Computed values

At the one-shot HSE06 on r2SCAN+rVV10 orbitals and geometries level, polar o-HfO2 (110) (bulk Pmn2_1, free-standing slab, 4 cation layers) (indexed with a = 3.4 Å, b = 5.1 Å, c = 3.8 Å, no adsorbates) (remark: this method missed its lab check; the k-mesh can miss a band edge) shows an ionisation energy from the bulk band edge (mean of both faces) of 7.93 eV.

At the HSE06 on r2SCAN+rVV10 geometries level, an unsupported (001) nanosheet comprising 6 cationic layers of t-ZrO2 (P42/nmc) (ε∥ = -1.5% (biaxial), both faces clean, (hkl) in the 3.6 × 3.6 × 5.2 Å setting) (remark: this method missed its lab check; the k-mesh can miss a band edge) shows an ionisation energy from the bulk band edge (mean of both faces) of 8.88 eV.